Formula & Space group & Case & Method & Remark & Surface energy σ [J m⁻²] \\
\hline
AlZnLa(100) slab & C2/m, No. 12 & 7.6 Å slab & r2SCAN & - & 1.26 \\
NiPtFe$_{2}$(11$\bar{2}$0) slab & R$\bar{3}$m, No. 166 & 5.2 Å slab & PBEsol & - & 2.29 \\
Ga$_{4}$V$_{2}$Zr(101) slab & I4/mmm, No. 139 & 12.0 Å slab & PET-OMat-S (machine-learned potential) & - & 1.41 \\
AuLaS$_{2}$(010) slab & C2/m, No. 12 & 4.6 Å slab & r2SCAN+D3(BJ) & - & 0.59 \\
Pd3S2 & R32 & (0001) surface, 10.3 Å film & LDA & doubtful: it includes the strain energy of another functional's geometry & 1.07 \\
Al$_{2}$Nb$_{2}$Ti$_{3}$(10$\bar{1}$1) slab & R$\bar{3}$m, No. 166 & 7.6 Å slab & LDA & doubtful: it includes the strain energy of another functional's geometry & 2.42 \\
CuLuO$_{2}$(11$\bar{2}$0) slab & R$\bar{3}$m, No. 166 & 3.4 Å slab & HSE06 & - & 0.83 \\
TaZrO$_{4}$(001) slab & P2$_{1}$/c, No. 14 & 5.3 Å slab & LDA & doubtful: it includes the strain energy of another functional's geometry & 1.53 \\
PdAl3 & Pnma & (100) surface, 6.7 Å film & r2SCAN & - & 1.12 \\
Y$_{2}$Sb(101) slab & P4/nmm, No. 129 & 11.7 Å slab & r2SCAN+SOC & doubtful: it includes the strain energy of another functional's geometry & 1.33 \\
Al$_{2}$Cu$_{3}$(10$\bar{1}$1) slab & R$\bar{3}$m, No. 166 & 7.0 Å slab & PBEsol & - & 1.45 \\
NiTaHfSi$_{2}$(010) slab & C2/m, No. 12 & 3.8 Å slab & LDA & doubtful: it includes the strain energy of another functional's geometry & 2.80 \\